{"compound": "(CH3)2NH adsorbed on a bare GaSb(110) slab", "system": "coverage 0.63 per nm², intact", "method": "r2SCAN+rVV10", "shortest N-Ga bond length between adsorbate and surface [Å]": 2.15, "largest-magnitude change in C-N bond length on adsorption (signed) [Å]": 0.023, "largest-magnitude change in N-H bond length on adsorption (signed) [Å]": 0.011, "largest-magnitude change in C-H bond length on adsorption (signed) [Å]": -0.010}